Simulation summary

## (100) RhPtNi2 surface (I-4m2, tetragonal), thickness t = 5.5 Å
optB88-vdW results
remark: doubtful: it includes the strain energy of another functional's geometry
E_surf: 2.42 J/m²

## Cr3CAs (Cmcm, orthorhombic), neutral Cr(As) center, supercell of 30 atoms
PBEsol+DMFT results
remark: not the ground state
largest paramagnetic-state d-shell local moment at long times: 0.847 μ_B
largest unscreened (instantaneous) d-shell local moment: 2.115 μ_B

## Sc2MoGa5 (I4mm, tetragonal)
N12 results
mean density of states in a window of roughly ±0.4 eV centred on E_F: 0.450 states/eV per atom

## NbAu2Ag (Cm, monoclinic), neutral Au(i) center, 36-atom cell, chemical potentials of the pure elements
PBEsol results
ΔE_f: 4.17 eV

## fct CoPt, Sb(Co) center, 1 in every 16 substituted
r2SCAN+rVV10 results
remark: doubtful
net spin magnetic moment per cell: 36.7 μ_B

## Ca2YCu2 (P4/mbm, tetragonal)
PBEsol results
mean density of states in a window of roughly ±0.4 eV centred on E_F: 0.766 states/eV per atom

## Cr2GaC MAX phase (P63/mmc), Y substituting for Cr, 1 in 16
AM05 results
remark: doubtful
mean density of states in a window of roughly ±0.4 eV centred on E_F: 0.837 states/eV per atom
spin polarization ratio near the Fermi energy: 14.86 %
net spin magnetic moment per cell: 6.898 μ_B
largest on-site spin moment: 1.268 μ_B

## (100) Ti2Mo2N3 surface (I4/mmm, tetragonal), thickness t = 10.5 Å
vdW-DF3-opt1 results
electron work function: 3.67 eV

## Ca3YAu4 (Im-3m), Na substituting for Ca, 1 in 12
WC results
remark: doubtful: it includes the strain energy of another functional's geometry
substitutional energy: 1.08 eV

## KHBr2 (P6_3/mmc, hexagonal), neutral V(H) center, supercell of 32 atoms
r2SCAN+D3(BJ) results
net spin magnetic moment per cell: 1 μ_B
largest on-site spin moment: 0.416 μ_B

## (110) TiPt2Cu surface (P4/mmm, tetragonal), thickness t = 6.8 Å
TM results
electron work function: 4.89 eV

## Ti5NbCo6 (C2/m), Fe substituting for Co (next to 5 Co, 2 Nb and 6 Ti), 1 in 12
HSE06 results
mean density of states in a window of roughly ±0.4 eV centred on E_F: 0.493 states/eV per atom

## Ca4Pd2N (I4/mmm), (100) surface, 9.3 Å film
rev-vdW-DF2 results
electron work function: 2.93 eV

## Cs2AgAuCl2F4 (Fmmm, orthorhombic)
r2SCAN results
directionally averaged hole effective mass (harmonic mean): 0.370 mₑ

## Mg8LaZn4 (C2/m), Li substituting for Mg (12-fold site), 1 in 16
r2SCAN results
remark: doubtful
mean density of states in a window of roughly ±0.4 eV centred on E_F: 0.337 states/eV per atom

## (101) Ti5Rh4Pd surface (P4/mmm, tetragonal), thickness t = 11.5 Å
PBEsol results
E_surf: 2.38 J/m²

## infinite-layer LaNiO2, K(La) center, 1 in every 8 substituted
HSE03 results
net spin magnetic moment per cell: 5.926 μ_B
largest on-site spin moment: 0.828 μ_B

## (110) RbAlS2 surface (Ama2, orthorhombic), thickness t = 7.8 Å
HSE06 results
VBM depth below vacuum: 5.98 eV

## MgCd2Zn5O8 (Pm, monoclinic), neutral V(Cd) center (site 1 of 2), supercell of 32 atoms
HSE06 results
computed largest gap near E_F: 0.968 eV
computed electronic gap between occupied and empty levels: 0.712 eV
net spin magnetic moment per cell: 2 μ_B
largest on-site spin moment: 0.616 μ_B

## Zr5Te4 (I4/m, tetragonal), Y(Zr) center (12-fold site), 1 in every 15 substituted
r2SCAN results
substitutional energy: 0.48 eV

## Nb2MoSi2 (P4/mbm, tetragonal), neutral C(i) center, 30-atom cell, chemical potentials of the pure elements
r2SCAN+SOC results
remark: doubtful: it includes the strain energy of another functional's geometry
ΔE_f: 0.72 eV

## V2W3C2N3 (P3m1, trigonal), Sb(W) center (site 3 of 3), 1 in every 12 substituted
GAM results
remark: doubtful: it includes the strain energy of another functional's geometry
substitutional energy: 4.78 eV

## ScNi2Zn10 (P-1, triclinic), Co(Ni) center, 1 in every 4 substituted
PBEsol results
substitutional energy: 0.50 eV

## Sr2SiO4 (P21/m)
PBEsol results
average volume per atom: 14.6 Å3/atom